trigonal Ba₃Mg₂Cu₂As₄ [P3̄m1, trigonal], fixed Ba₃Mg₂Cu₂Sb₄ cell / r2SCAN meta-GGA / Voigt–Reuss–Hill shear modulus 7.75 GPa / Young's modulus (Voigt–Reuss–Hill average) 20.94 GPa / elastic stiffness c11 33.07 GPa / elastic stiffness c12 31.73 GPa / elastic stiffness c13 5.18 GPa
hexagonal Ti₅Ge [P6̄2m, hexagonal] / DFT-LDA / computed E_gap 0.00 eV
trigonal Zr₂Ni₄ZnAl [P3̄m1, trigonal] / GGA-PBEsol / volume 14.1 Å³ per atom
orthorhombic InAlSe₃ [Cmc2₁, orthorhombic] / vdW-DF-cx (remark: doubtful) / harmonic average of the effective mass of holes over crystal directions 0.757 m_e
tetragonal Al₃MoRu₂ [P4/mmm, tetragonal], fixed Ti₃MoRu₂ cell / r2SCAN meta-GGA / average DOS within approximately ±0.2 eV of the Fermi level 0.650 states/eV per atom / Voigt–Reuss–Hill shear modulus 80.05 GPa / Young's modulus (Voigt–Reuss–Hill average) 203.7 GPa / elastic stiffness c11 235.6 GPa / elastic stiffness c12 105.3 GPa / elastic stiffness c13 106.4 GPa
orthorhombic SrPd₂In [Pmma, orthorhombic], (001) biaxial strain, ε = -1% / GGA-PBEsol / average DOS within approximately ±0.2 eV of the Fermi level 0.422 states/eV per atom / strain energy 2.025 meV per atom / mean in-plane stress σ∥ (positive = tensile) -1.460 GPa
orthorhombic Co₅Al₆ [Immm, orthorhombic] / LDA (VWN) / average DOS within approximately ±0.4 eV of the Fermi level 0.466 states/eV per atom
orthorhombic GaAlSe₃ [Cmc2₁, orthorhombic], (010) biaxial strain, ε = +2.4% / B1WC / computed E_gap 2.26 eV